formula	space group	case	theory	remark	result
Ga2AlB2N5	Imm2	at 2 GPa	r2SCAN+rVV10	-	volume 9 Å³ per atom
ScBi3Se2Te4	Pm	-	SevenNet-0+D3(BJ) (machine-learned potential)	-	volume 30 Å³ per atom
B8P3As4Sb	Pm	-	PBEsol	-	volume 13 Å³ per atom
Cu2Ga2SeTe3	C2	-2.4% biaxial strain in the (001) plane	PET-OMat-S (machine-learned potential)	-	volume 26 Å³ per atom
ZnTiN2	I-42d	-	PBEsol	without LO-TO splitting	highest zone-center phonon frequency 759 cm⁻¹
Ru4Zn3NiP4	P-43m	-	PBEsol+DMFT	-	largest lasting moment of a d shell in the paramagnet 0.100 μB; largest instantaneous moment of a d shell 1.458 μB; mass enhancement of the quasiparticles 1.160
ordered CaI0.5Cl1.5	Cm	-	r2SCAN+rVV10	-	calculated band gap 4.5 eV
Sc2InAlN4	Pm	-2% uniaxial strain along [010]	HSE06	-	calculated smallest direct gap 3.133 eV